According to DFT-LDA, S incorporated on the O sublattice (site 1 of 3) in gamma-trititanium pentaoxide (1 of 20 replaced) has a N(E) within ~0.4 eV of E_F of 0.707 states/eV per atom.